Calculated properties

rhombohedral CoCuAl4 in R-3m by HSE => formation energy -0.15 eV per atom
triclinic Cd2Mg3ZnS2Se4 in P1 by HSE => formation energy -1.13 eV per atom
Ba4BiTe2I in I4/mmm by TPSS (remark: doubtful: it includes the strain energy of another functional's geometry) => formation energy -1.66 eV per atom
monoclinic AgInGa4Te3SSe4 in Cm by r2SCAN+D4 => formation energy -0.52 eV per atom
Zr2Ta2CN in P2/m by GGA-PBEsol => formation energy -0.93 eV per atom
orthorhombic Zn2HgSe3 in I212121 by r²SCAN => formation energy -0.49 eV per atom
rhombohedral B5N2As3 in R3m by GGA-PBEsol => formation energy 0.12 eV per atom
monoclinic Sr2La2O2Te3 in C2/m by r²SCAN => formation energy -2.52 eV per atom
monoclinic BeZnTe2 in Cm by WC (remark: doubtful: it includes the strain energy of another functional's geometry) => formation energy -0.36 eV per atom
HgZn4Te4S in I-4 by GGA-PBEsol => formation energy -0.41 eV per atom
monoclinic TaPtSe3Te in Cm by HSE06+D3(BJ) => formation energy -0.52 eV per atom
B4CO4 in I-4 by r²SCAN => formation energy -1.85 eV per atom
tetragonal IrAgCu6 in P4/mmm by r2SCAN+SOC => formation energy 0.10 eV per atom
Ga3AlP2As2 in P3m1 by PBEsol+D3(BJ) (remark: doubtful: it includes the strain energy of another functional's geometry) => formation energy -0.33 eV per atom
hexagonal SrPd2In in P63/mmc by r2SCAN+SOC => formation energy -0.70 eV per atom
TiRuPtAl in P4mm by OFR2 => formation energy -0.89 eV per atom